Crystal; Symmetry; Theory; Calculated least direct gap by G0W0 with spin-orbit coupling [eV]; Calculated excess of the least direct gap over the band gap by G0W0 with spin-orbit coupling [eV]
BiCdO2I; Cmcm; G₀W₀@r2SCAN (with r2SCAN's spin-orbit coupling added); 2.68; 0.00